Simulation summary

orthorhombic AgCa2N in Cmcm, (0 0 1) facet, 4.9 Å thick film by r2SCAN → WF 2.6 eV
orthorhombic Pd2B in Pnnm, (0 1 0) facet, 5.1 Å thick film by HSE06 → WF 4.7 eV
cubic Ag3Pt in Pm-3m, (3 1 1) facet, 6.0 Å thick film by HSE03 → WF 4.3 eV
orthorhombic PtCaGe in Imm2, (1 0 0) facet, 6.5 Å thick film by SCAN+rVV10 → WF 3.8 eV
orthorhombic Ga2Mg5Ba in Immm, (0 1 0) facet, 12.2 Å thick film by HSE06 → WF 3.2 eV
TaSi2C3 in P3m1, (11-20) surface, 7.0 Å film by r2SCAN → WF 4.2 eV
TaNi3 in R-3m, (0001) surface, 6.4 Å film by HSE06 → WF 5.0 eV
rhombohedral BiSnIn2Au2 in R3m, (11-20) facet, 4.6 Å thick film by HSE06 (remark: doubtful) → WF 4.2 eV
CoPt2Cu2 in R-3m, (10-11) surface, 6.9 Å film by PBEsol → WF 5.1 eV
TaCoTe5 in Cmcm, sheet, 1 layer by r²SCAN+rVV10 → WF 5.1 eV
cubic ZnAu2Sc in Fm-3m, (1 1 0) facet, 9.2 Å thick film by optPBE-vdW → WF 4.2 eV
monoclinic PdPtTe2Se2 in P2_1/c, (0 1 0) facet, 16.3 Å thick film by TASK → WF 4.8 eV
tetragonal La2MgCa in P4/mmm, (1 1 0) facet, 8.5 Å thick film by HSE06 → WF 2.9 eV
AuBaGe, (11-20) thin film, ca. 9 Å thick, in the ordered crystal's own setting, outermost Ba sites occupied by La by PBEsol → WF 3.7 eV
tetragonal InTa3 in P4/mmm, (1 1 0) facet, 7.2 Å thick film by BLYP → WF 4.0 eV
Pd4Au2Cu5 in C2/m, (100) surface, 19.2 Å film by r²SCAN+SOC → WF 4.7 eV
Ti3Nb2Ru5 in P2/m, (110) surface, 11.2 Å film by HISS → WF 3.6 eV
Ni2PdP, (010) thin film, ca. 8 Å thick, in the ordered crystal's own setting, outermost Pd sites occupied by Pt by rev-vdW-DF2 → WF 5.3 eV
tetragonal Pd4Pt5Rh in P4/mmm, (1 1 0) facet, 5.8 Å thick film by r2SCAN → WF 5.4 eV
W5Ag2 in C2/m, (110) surface, 8.7 Å film by r2SCAN → WF 4.6 eV
MgTiZn in P4/nmm, (001) surface, 10.3 Å film by PBEsol → WF 3.7 eV
tetragonal Ni2PtCo2 in I4/mmm, (1 1 0) facet, 7.3 Å thick film by PBEsol → WF 5.1 eV
orthorhombic NiZrGe in Pnma, (1 0 0) facet, 13.0 Å thick film by HSE06 → WF 4.4 eV
monoclinic Ni2WTiSi2 in P2_1/m, (0 1 0) facet, 9.0 Å thick film by r2SCAN → WF 4.7 eV
tetragonal Co2RuTa in I4/mmm, (1 0 0) facet, 7.4 Å thick film by r2SCAN → WF 4.5 eV
orthorhombic AlZr3N in Cmcm, (1 1 0) facet, 6.4 Å thick film by HSE06 → WF 3.4 eV
CoSn2, (100) film, about 13 Å thick, with Sc for the outermost Sn by HSE12s → WF 2.7 eV
Mn2TiSe4 in Cm, (010) surface, 8.7 Å film by HSE06 → WF 5.4 eV
tetragonal RhCa2 in I4/mcm, (1 0 1) facet, 6.9 Å thick film by HSE06 → WF 3.0 eV
orthorhombic CuAg4 in Cmcm, (0 0 1) facet, 4.0 Å thick film by LDA → WF 4.6 eV
W2Cr in Cmcm, (001) surface, 8.7 Å film by r2SCAN → WF 4.9 eV
tetragonal Pt2CaGeSi in P4/nmm, (1 0 0) facet, 10.6 Å thick film by PBEsol → WF 4.2 eV